{"formula": "NbTaBi2O8", "sg": "Pm, No. 6", "case": "uniaxially strained by -3% along [100]", "xc": "DFT (PBEsol)", "maximum first-shell Ta–neighbour separation r_max [Å]": 2.095, "mean lateral strain ε_lat [%]": 0.345}
{"formula": "ditantalum pentoxide", "sg": "Pmmn, No. 59", "case": "uniaxially strained by +0.75% along [010]", "xc": "DFT (PBE)", "maximum first-shell Ta–neighbour separation r_max [Å]": 2.240, "mean lateral strain ε_lat [%]": -0.250}
{"formula": "TiTa2HfSi4", "sg": "Pmmm, No. 47", "case": "20 GPa", "xc": "DFT (PBEsol)", "maximum first-shell Ta–neighbour separation r_max [Å]": 2.897, "volume strain εV [%]": -9.703}
{"formula": "ordered Ta0.5Nb0.5Ni3", "sg": "Pmm2, No. 25", "case": "-0.75% equibiaxial strain in (100)", "xc": "DFT (PBE)", "maximum first-shell Ta–neighbour separation r_max [Å]": 2.629, "out-of-plane strain ε⊥ for the (100) orientation [%]": 0.586}